DFT results

## CuTaNbS4 in P3m1
r2SCAN+rVV10 results
N(EF): 0.32 per eV per atom

## AgMg2GaTe4 in I-42m
GW (G0W0@r2SCAN) results
calculated energy gap: 2.57 eV

## PdP3O9 in P-1
r2SCAN meta-GGA results
paramagnetic Curie–Weiss temperature: 2.5 K

## C4H10CuN12 in P21/c, #14
r2SCAN+rVV10 results
E_hull: 300 meV atom⁻¹
E_coh per atom: 4.20 eV atom⁻¹
crystal density: 2.10 g/cc

## AlAmO3 in I4/mcm, #140
r2SCAN meta-GGA results
site-resolved magnetic moment (Am): 5.56 μ_B

## CaAu2GaGe in P4/nmm, #129
r2SCAN meta-GGA results
mean imaginary dielectric constant ε₂ due to interband transitions at wavelengths of 800 to 2500 nm: 28

## Ni2In-type BaF2
r2SCAN shifted to the HSE06 gap results
direct optical absorption onset E_onset at 1 μm⁻¹: 8.67 eV
calculated absorption onset energy minus bandgap: 0.68 eV
direct optical absorption onset E_onset at 10 μm⁻¹: 8.94 eV
direct absorption coefficient at 589 nm: 0.00 per μm
photovoltaic efficiency limit of a 0.5 μm film from direct optical transitions: 0.0 %

## Nb4VSi3 in I4/mcm, #140
r2SCAN meta-GGA results
N(EF): 0.41 per eV per atom

## HfNbS4 in P2/m
r2SCAN+rVV10 results
N(EF): 0.38 per eV per atom

## Rb2Si2S5 in C2/c, #15
r2SCAN+rVV10 results
E(VB) − E(VB−1): 0.00 eV

## Pb2CdO2IBr in Cm, #8
r2SCAN+rVV10 shifted to the HSE06 gap results
direct optical absorption onset E_onset at 1 μm⁻¹: 3.25 eV
calculated absorption onset energy minus bandgap: 0.27 eV
direct optical absorption onset E_onset at 10 μm⁻¹: 3.94 eV
direct absorption coefficient at 589 nm: 0.00 per μm
photovoltaic efficiency limit of a 0.5 μm film from direct optical transitions: 2.1 %

## Ba5Ga2Ge in I4/mcm
r2SCAN meta-GGA results
electron population outside the atomic regions per formula unit: 0.02

## LaUSe4 in C2/m
r2SCAN+rVV10 results
me* along b: 3.5 m0
electron effective mass along a direction 19° from [100]: 14 m0
electron effective mass along a direction 19° from the reciprocal axis c*: 25 m0

## K3InNp2S6 in C2/m, #12
r2SCAN+rVV10 results
site-resolved magnetic moment (In): 0.04 μ_B
site-resolved magnetic moment (Np): 3.63 μ_B

## Na2As3 in Fmmm, #69
r2SCAN meta-GGA results
formation enthalpy: -0.40 eV atom⁻¹

## Nb2WCr in P4/mmm, #123
r2SCAN meta-GGA results
Nb 4d contribution to N(EF) in states per eV per Nb atom: 0.56
W 5d contribution to N(EF) in states per eV per W atom: 0.77
Cr 3d contribution to N(EF) in states per eV per Cr atom: 1.04